Compound, Space group, Theory, Remark, Fe2O3–Ga2O3 mixing energy (R-3c endmembers as reference) [meV atom⁻¹]
Ga3FeO6 (gallium iron oxide), R3, GGA-PBE, doubtful: it includes the strain energy of another functional's geometry, 18.38
LiNbO3-type GaFeO3, -, r2SCAN+rVV10, not the ground state; doubtful: it includes the strain energy of another functional's geometry, -133.6